First-principles data

Task: estimate the GGA-PBEsol result for Al3PAsSb in C222 (ε_[010] = -2%, uniaxial).
Answer: average volume per atom 23.8 A^3/atom

Task: estimate the rigid-ion Morse (force field) result for thortveitite-type scandium digermanate ((100) in-plane biaxial strain of +0.75%).
Answer: lowest zone-centre optic mode frequency (negative when imaginary) 125.2 cm⁻¹

Task: estimate the LDA result for ordered In0.5Ga1.5CuO3 in C2/m (remark: doubtful: the cell and its end members may not have kept one structure).
Answer: mixing enthalpy with respect to R-3m CuGaO2 and R-3m InGaO2 85.78 meV/atom

Task: estimate the r²SCAN+D3(BJ) result for LuWO4 in P2/c (+2.4% biaxial strain in the (010) plane, other dimensions held).
Answer: calculated band gap 0.00 eV

Q: What does rVV10 give for ordered GaSn0.75Ge0.25Se in Cm?
A: The calculated band gap is 0.00 eV.

Q: What does GGA-PBEsol give for MgMoN2 in P63/mmc (+4.5% biaxial strain in the (10-10) plane)?
A: The lowest zone-centre optic mode frequency (negative when imaginary) is 94.84 cm⁻¹, the average electronic part of the relative permittivity is 11.85 and the zero-frequency electronic refractive index (directional average) is 3.442.

Task: estimate the r²SCAN result for BeZn2Te3 in Cmc2_1.
Answer: crystallographic density Dx 5.471 g/cc, average nearest-neighbour interatomic distance 2.515 Å, a 12.60 Å, b lattice parameter 7.278 Å, cell parameter along the c axis 6.919 Å and Zn-site bond length averaged over the 4 nearest neighbours 2.645 Å

Task: estimate the AM05 result for ScAl2BN4 in Pm (remark: doubtful: it includes the strain energy of another functional's geometry).
Answer: mixing enthalpy with respect to Pm ScAl3N4 and Pm ScB3N4 154.9 meV/atom